DFT results

Ga2GeSe in I-42d, (101) surface, ending in half a plane of Ga over Se / r²SCAN / outer atoms move out from slab middle (Ga) -0.60 Å
Zn4TiZr5 in No. 123, (101) surface plane, terminated by ZrZn over ZrZn and ZrTi / r²SCAN / outer atoms move out from slab middle (Zr) -0.11 Å / outer atoms move out from slab middle (Zn) -0.01 Å
PuRb2O2Cl4 in No. 12, (100) surface plane, terminated by Rb over O / r2SCAN+rVV10 / outer atoms move out from slab middle (Rb) -0.19 Å
CaScO4B in No. 62, (110) surface plane, terminated by a half layer of O over O / r²SCAN / outer atoms move out from slab middle (O) -0.05 Å